First-principles data

| Crystal | Space group | System | Method | Result |
|---|---|---|---|---|
| monoclinic W₃MoTe₈ | Pm | substitutional arsenic impurity at the tellurium site (site 1 of 8), 6.25% As | PBE+D3(BJ) | density of states within about 0.4 eV of the Fermi energy 0.309 states/eV per atom |
| Sn2Si3Ge5 | Cm | neutral Si vacancy (site 1 of 3), 30-atom cell | DFT-PBE | density of states within about 0.4 eV of the Fermi energy 0.216 states/eV per atom |
| orthorhombic MoWTa₂S₈ | Pmm2 | - | r²SCAN+D3(BJ) | density of states within about 0.4 eV of the Fermi energy 0.373 states/eV per atom |
| PtPdTe2S2 | Pm | neutral S-on-Te antisite (9-fold site), 24-atom cell | PBE+D3(BJ) | density of states within about 0.4 eV of the Fermi energy 0.337 states/eV per atom |
| Nb2WCN2 | P3m1 | Cl substituting for C, 1 in 4 | DFT-PBEsol | density of states within about 0.4 eV of the Fermi energy 0.231 states/eV per atom |
| cubic AuPtNb₆ | Pm3̄ | - | DFT-PBE | density of states within about 0.4 eV of the Fermi energy 1.095 states/eV per atom; G_VRH 80.00 GPa; aggregate Young's modulus Y (VRH) 211.2 GPa; energy relative to the composition-weighted average of Nb₃Au and Nb₃Pt in their Pm3̄n forms -3.049 meV atom⁻¹; Poisson's ratio from the Hill-averaged bulk and shear moduli 0.320; polycrystalline longitudinal sound velocity 5.204 km s⁻¹ |
| rhombohedral CdGePAs | R3m | substitutional selenium impurity at the arsenic site, 1 in 7 | DFT-PBEsol | density of states within about 0.4 eV of the Fermi energy 0.351 states/eV per atom |
| TaW3S7Se | P3m1 | - | GFN1-xTB (tight binding) | density of states within about 0.4 eV of the Fermi energy 0.262 states/eV per atom |